Computed values

## hexagonal silica (P6$_3$22, No. 182), neutral oxygen self-interstitial, supercell size: 36 atoms
DFT-LDA results
net spin moment of the cell: 2 μB
largest spin moment on one atom: 1.077 μB

## monoclinic Ta$_4$MoS$_{10}$ (Cm, No. 8), 2D slab, 1 monolayer
PBE+D3(BJ) results
mean distance to the nearest neighbour: 2.449 Å
height between the outermost atoms: 3.165 Å
lattice constant a: 3.280 Å
lattice constant b: 28.48 Å

## Rb2ZnNiCl6 (P-3m1)
DFT-LDA results
net moment: 0.20 μB/atom

## ZnIn2 (I4/mcm), (101) surface, 6.6 Å film
DFT (PBE) results
density of states within about 0.2 eV of the Fermi level: 0.536 states/eV per atom

## tetragonal Li$_2$Sn$_5$ (P4/mbm, No. 127), (100) surface plane, film thickness 5.1 Å
vdW-DF-cx results
work function: 3.72 eV

## orthorhombic CoCu$_3$ (Cmcm, No. 63), (001) surface plane, film thickness 5.3 Å
DFT (PBEsol) results
net moment: 0.43 μB/atom

## monoclinic Cu4O10SSe (#8)
DFT-LDA results
density of states within about 0.4 eV of the Fermi level: 0.451 states/eV per atom
spin polarisation near the Fermi level: -5.59 %
largest spin moment on one atom: 0.214 μB

## trigonal Ga$_2$AlP$_3$ (P3m1, No. 156)
PET-OMAD-S+D3(BJ) (machine-learned potential) results
volume: 19.7 Å³/atom